{"formula": "NASICON-type RbSn₂(PO₄)₃", "case": "O vacancy (V_O), 18f (0.03, 0.83, 0.1)", "xc": "DD-RSH-CAM", "remark": "further charges may be stable", "(+2/0) charge transition level above the VBM [eV]": 4.86, "(+2/0) charge transition level below the CBM [eV]": 3.46, "(0/−2) charge transition level above the VBM [eV]": 7.07, "(0/−2) charge transition level below the CBM [eV]": 1.25}
{"formula": "Ag2AlInSe4", "sg": "No. 82", "case": "Er at the Ag position, site 2a at 0 0 0", "xc": "r2SCAN+rVV10 with HSE06 band edges", "remark": "further charges may be stable; 4f levels left out", "(+2/0) charge transition level above the VBM [eV]": 1.37, "(+2/0) charge transition level below the CBM [eV]": 0.24}
{"formula": "Sr3BiN", "sg": "Pm-3m", "case": "Tb on Sr's site", "xc": "hybrid DFT (HSE06)", "remark": "4f levels left out", "(+1/0) charge transition level above the VBM [eV]": 0.92, "(+1/0) charge transition level below the CBM [eV]": 0.00}
{"formula": "CsHoCdTe₃", "sg": "Cmcm", "case": "Mn replacing Ho (Mn_Ho)", "xc": "r2SCAN+rVV10 with HSE06 band edges", "remark": "4f levels left out", "(0/−1) charge transition level above the VBM [eV]": 0.58, "(0/−1) charge transition level below the CBM [eV]": 1.61}
{"formula": "monoclinic zirconium dioxide", "sg": "P2₁/c", "case": "C–Ta defect pair (C_O–Ta_Zr)", "xc": "DFT (r2SCAN)", "(+5/−1) charge transition level above the VBM [eV]": 1.92}
{"formula": "ordered Hf₀.₅Zr₀.₅O₂", "sg": "Pc", "case": "Ga–Mg defect pair (Ga_Hf–Mg_Hf), modeled as an ordered alloy", "xc": "PBE0", "remark": "the host may rearrange around Ga_Hf–Mg_Hf(+1); the host may rearrange around Ga_Hf–Mg_Hf(0)", "(+1/0) charge transition level above the VBM [eV]": 1.13}
{"formula": "alpha-lithium orthoborate", "case": "F replacing O (F_O), crystallographic site 4e, x/a = 0.47, y/b = 0.14, z/c = 0.4", "xc": "hybrid DFT (HSE06)", "(+1/−1) charge transition level above the VBM [eV]": 5.14, "(+1/−1) charge transition level below the CBM [eV]": 2.13}
{"formula": "Cu₂CdSiSe₂S₂", "sg": "C2", "case": "H interstitial (Hᵢ)", "xc": "r2SCAN with HSE06 band edges", "(+1/−1) charge transition level above the VBM [eV]": 1.03, "(+1/−1) charge transition level below the CBM [eV]": 0.83}
{"formula": "hexagonal boron nitride", "case": "Mg–vacancy defect pair (Mg_B–V_B)", "xc": "hybrid DFT (HSE06)", "remark": "Mg_B–v_B(+1) can rearrange into a lower defect; Mg_B–v_B(0) can rearrange into a lower defect; Mg_B–v_B(0) has rearranged away from the named sites; Mg_B–v_B can rearrange into a lower defect", "(+1/0) charge transition level above the VBM [eV]": 0.89, "(+1/0) charge transition level below the CBM [eV]": 4.66}
{"formula": "Mg2GeSiN4", "sg": "Pmn21", "case": "C on N's site, site 4b at 0.24 0.81 0.09", "xc": "r2SCAN with HSE06 band edges", "remark": "further charges may be stable", "(0/−1) charge transition level above the VBM [eV]": 1.85, "(0/−1) charge transition level below the CBM [eV]": 2.12}
{"formula": "HfO2", "sg": "Pca21", "case": "Si on Hf's site next to Sr on Hf's site", "xc": "PBE0", "remark": "the host may rearrange around Si_Hf–Sr_Hf(0)", "(0/−2) charge transition level above the VBM [eV]": 2.01}
{"formula": "Ca₃Si₈P₁₄", "sg": "P2₁/c", "case": "S replacing P (S_P), crystallographic site 4e, x/a = 0.41, y/b = 0.1, z/c = 0.29", "xc": "hybrid DFT (HSE06)", "(+1/−1) charge transition level above the VBM [eV]": 1.05, "(+1/−1) charge transition level below the CBM [eV]": 0.48}
{"formula": "α-Al2O3", "sg": "R-3c", "case": "Hf on Al's site next to Hf on Al's site", "xc": "PBE0", "(+2/+1) charge transition level above the VBM [eV]": 5.79, "(+1/0) charge transition level above the VBM [eV]": 6.47, "(0/−1) charge transition level above the VBM [eV]": 7.41, "(−1/−2) charge transition level above the VBM [eV]": 8.13}
{"formula": "Ba₂Mg(BO₃)₂", "sg": "R3̄m", "case": "Ba-on-Mg antisite (Ba_Mg)", "xc": "r2SCAN with HSE06 band edges", "remark": "further charges may be stable", "(0/−1) charge transition level above the VBM [eV]": 5.61, "(0/−1) charge transition level below the CBM [eV]": 1.00, "(−1/−3) charge transition level above the VBM [eV]": 5.96, "(−1/−3) charge transition level below the CBM [eV]": 0.65, "(−3/−4) charge transition level above the VBM [eV]": 6.49, "(−3/−4) charge transition level below the CBM [eV]": 0.12}
{"formula": "Mg₂GaPN₄", "sg": "Pmn2₁", "case": "N vacancy (V_N), 4b (0.22, 0.81, 0.09)", "xc": "r2SCAN with HSE06 band edges", "remark": "further charges may be stable", "(0/−1) charge transition level above the VBM [eV]": 2.94, "(0/−1) charge transition level below the CBM [eV]": 1.11}
{"formula": "Lu₃B₅O₁₂", "sg": "Pmna", "case": "interstitial O (Oᵢ)", "xc": "DD-RSH-CAM", "(+2/+1) charge transition level above the VBM [eV]": 1.95, "(+2/+1) charge transition level below the CBM [eV]": 7.04, "(+1/0) charge transition level above the VBM [eV]": 2.10, "(+1/0) charge transition level below the CBM [eV]": 6.89, "(0/−1) charge transition level above the VBM [eV]": 4.78, "(0/−1) charge transition level below the CBM [eV]": 4.21}